Calculated properties

According to HSE06 (partly with r2SCAN force constants) + T-matrix and Boltzmann transport, B on In's site in zinc-blende InAs [F-43m] (neutral, 1e20 defects/cm³) (remark: the same calculation in r2SCAN missed its lab check) has a phononic thermal conductivity kph at 200 K of 23.9 W/(m·K), a phononic thermal conductivity kph at 400 K of 13.2 W/(m·K) and a phononic thermal conductivity kph at 600 K of 8.91 W/(m·K). At the r2SCAN + T-matrix and Boltzmann transport level, copper at the gallium position in β-gallium(III) oxide [C2/m, No. 12] (1 × 10²⁰ neutral defects per cm³ on octahedral gallium sites, 2 unpaired spins each, mean over crystal directions) (remark: this method missed its lab check; leaves out scattering by the defect's spin or reorientation) shows a phononic thermal conductivity kph at 200 K of 30.6 W/(m·K), a phononic thermal conductivity kph at 400 K of 13.2 W/(m·K) and a phononic thermal conductivity kph at 600 K of 8.48 W/(m·K).